Calculated properties

Calculations on fcc-Cu(111)/C/fcc-Cu(111) with an interfacial C areal density of 12 nm⁻² (layers listed bottom-up, with close-packed rows aligned and the two leads in twin orientation) with r2SCAN (remark: an idealized interface; a lower structure may exist) yield an average Bader charge per C atom in the interlayer of -0.43 e and a minimum C-Cu distance of 1.90 Å.
With r2SCAN, we obtain for the CsCl-type NiAl(110) / 12.1 C atoms per nm² / CsCl-type NiAl(110) junction (listed from the bottom up, close-packed rows parallel) (remark: an idealized interface) an average Bader charge per C atom in the interlayer of -0.92 e, a minimum C-Al distance of 1.95 Å and a minimum C-Ni distance of 1.89 Å.
Calculations on the hcp Ru(0001) / 7.1 C atoms per nm² / fcc Rh(111) junction (bottom layer first, strain at most 0.3%, close-packed rows parallel) with r2SCAN (remark: an idealized interface; a lower structure may exist) yield an average Bader charge per C atom in the interlayer of -0.70 e, a minimum C-Ru distance of 1.96 Å and a minimum C-Rh distance of 1.96 Å.